atomic H adsorbed on Al-terminated γ-TiAl(110) precovered with 10.2 CH3 per nm², 1.37 nm² cell / rev-vdW-DF2 (remark: the surface itself rearranges; the layer rearranges into a lower form than its reference; may include a further rebuilding of the surface) / shortest H–Ti bond length between adsorbate and surface: 1.87 Å / shortest H–Al bond length between adsorbate and surface: 1.93 Å
amorphous InZnO_x (In/Zn = 5/1), O atom (bonded to 3 In; to 4 In without the defect; 3.15 Å from the defect) at an O vacancy holding one H (charge -1; as H on metal; the missing O was bonded to 3 In; nearest metals In at 1.7 Å, In at 1.9 Å, In at 2.3 Å, Zn at 3.0 Å and In at 3.8 Å) / r²SCAN (remark: such values missed their lab check; a learned potential made the glass; it may ionize in a larger cell; metals trap two of the electrons, and in HSE06 such forms are almost never as stable as charge +1) / ¹⁷O C_Q: 4.06 MHz / EFG tensor asymmetry: 0.29